| Formula | Symmetry | Case | Method | Zero-phonon line for hole capture in charge state 0 [eV] | Structural relaxation energy after a defect of charge 0 captures a hole [eV] | Average phonon energy for hole capture in charge state 0 [meV] | HR factor S, lower limit (h⁺ capture, charge state 0) | Classical activation barrier to radiationless hole capture at a centre of charge 0 [eV] | Photoluminescence peak energy for radiative recombination of a valence-band hole with the defect in charge state 0 [eV] |
|---|---|---|---|---|---|---|---|---|---|
| KCu2NbSe4 | Ama2, orthorhombic | point defect W_Nb | r2SCAN+rVV10 with HSE06 band edges | 1.36 | 0.18 | 27 | 6.8 | 1.89 | 1.18 |